[the study of a defect (r2SCAN, against HSE06's band edges)] BaMg2O3 (#71), Li at an interstitial site: defect's formation energy in mid-gap, under the growth that favours it = 0.63 eV, interstitial's formation energy in mid-gap, from its element = 0.39 eV